Calculated properties

Q: What does r2SCAN give for Mg2RuIrSn4 (Amm2)?
A: The volume is 20.4 Å³ per atom.

Q: What does r2SCAN give for BaLaMgNbO6 (F-43m)?
A: The mean Bader basin volume (Ba) is 20.5 Å³, the mean Bader basin volume (La) is 19.2 Å³, the mean Bader basin volume (Mg) is 4.3 Å³, the mean Bader basin volume (Nb) is 8.4 Å³ and the mean Bader basin volume (O) is 13.0 Å³.